Calculated properties

Cs4Cu6Te5 in P31m, +1.6% biaxial strain in the (11-20) plane
functional: GGA-PBE
strain normal to the (11-20) plane: -2.527 %

CoCr$_{2}$FeO$_{6}$ in R3, (11$\bar{2}$0) plane strained biaxially by +1%
functional: GGA-PBEsol
strain normal to the (11-20) plane: -0.996 %